Computed values

| compound | space group | case | theory | remark | result | experiment |
|---|---|---|---|---|---|---|
| InAlS3 (indium aluminum sulfide) | #194 | - | r2SCAN meta-GGA | - | a 3.939 Å; lattice constant c 15.34 Å | - |
| GaAl3O6 (gallium aluminum oxide) | #146 | V(O)[0] (site 2 of 2), 40 atoms per supercell, pure elements as reference | DFT (PBEsol) | - | formation energy E_f 5.63 eV | - |
| YPd3N2I2 | #9 | Br(I) (3-fold site), sublattice concentration 1/8 | r²SCAN+rVV10 | - | electronic density of states near the Fermi level (within about 0.4 eV) 0.350 states/eV per atom | - |
| Ta2ZrN3 | P-62m | (10-10) surface, 18.3 Å film | r2SCAN meta-GGA | - | workfunction 4.81 eV | - |
| ZrSn3S8 (zirconium tin sulfide) | #12 | H(i)[0], 24 atoms per supercell, pure elements as reference | PBE+D3(BJ) | - | formation energy E_f 0.11 eV | - |
| SiC | R-3m | (11-20) surface, 4.6 Å film | rev-vdW-DF2 | doubtful: it includes the strain energy of another functional's geometry | surface formation energy 2.59 J/m2 | SiC (phase not stated): mean surface energy 2.8 J/m² (ceramic) |
| Sn2SbBr | #166 | - | MACE-MPA-0 (machine-learned potential) | - | cell volume per atom 32.1 A^3/atom | - |
| GeSi3 | #156 | P(Ge) (site 3 of 3), sublattice concentration 1/9 | DFT-LDA | doubtful | net μ_spin per cell 0.000 μB; max. atomic spin moment m_s 0.000 μB | - |